Calculated properties

Sc3HfZr2Ir6 (space group C2/m) by r2SCAN meta-GGA -> calculated energy gap 0.00 eV